- WSTe in P-6m2, hexagonal: rev-vdW-DF2 formation energy per atom -0.43 eV per atom